DFT results

DFT-r2SCAN run on TlPb3Se4 (Pm-3m, #221) finished: net magnetic moment = 0.00 μB per atom
DFT-PBE run on ReO2 (Fm-3m, #225) finished: net magnetic moment = 0.33 μB per atom
r2SCAN+U run on La2MnPdO6 (P2_1/c, #14) finished: net magnetic moment = 0.50 μB per atom
DFT-r2SCAN run on NaLi2BiO4 (P2/c, #13) finished: net magnetic moment = 0.00 μB per atom
r2SCAN+rVV10 run on KLi2TaS4 (Ama2, #40) finished: net magnetic moment = 0.00 μB per atom
r2SCAN+rVV10 run on NiTeO3 (Pnma, #62) finished: net magnetic moment = 0.00 μB per atom
DFT-PBE run on BaAu2 (Fd-3m, #227) finished: net magnetic moment = 0.00 μB per atom
DFT-r2SCAN run on Mn (Cmcm) finished: net magnetic moment = 0.00 μB per atom
r2SCAN+U run on Rb2LiVF6 (Fm-3m, #225) (remark: the magnetic order is undecided) finished: net magnetic moment = 0.20 μB per atom
DFT-r2SCAN run on BeB2Se4 (I-4, #82) finished: net magnetic moment = 0.00 μB per atom
DFT-PBE run on Na2CoS2 (Ibam, #72) finished: net magnetic moment = 0.00 μB per atom
DFT-r2SCAN run on NaAg6O8 (Fm-3m) finished: net magnetic moment = 0.00 μB per atom
DFT-r2SCAN run on TaGe2 (I4/mmm) finished: net magnetic moment = 0.00 μB per atom
DFT-r2SCAN run on CsZnNiF6 (Imma, #74) finished: net magnetic moment = 0.00 μB per atom
r2SCAN+rVV10 run on CsNa2BP2 (Cm, #8) finished: net magnetic moment = 0.00 μB per atom
DFT-r2SCAN run on Ti2NbO3 (P4/mmm, #123) finished: net magnetic moment = 0.05 μB per atom